{"compound": "AlN", "system": "carbon substituting for nitrogen paired with carbon substituting for nitrogen, Q = +1, S = 1/2, point group ~Cs", "method": "r2SCAN on HSE06 geometries", "remark": "this charge is never the stable one", "total spin population on the Al atoms [electrons]": 0.22, "total spin population on the C atoms [electrons]": 0.63, "total spin population on the N atoms [electrons]": 0.15}